DFT results

WCl6 adsorbed on the bare (110) facet of W, coverage 0.88 per nm², reacted: split into WCl4 (on W) and 2 × Cl (on W), 2 W-Cl bonds opened by r2SCAN+rVV10 → shortest bond from adsorbed W to substrate W 2.57 angstrom, length of the shortest adsorbate-to-surface Cl-W bond 2.49 angstrom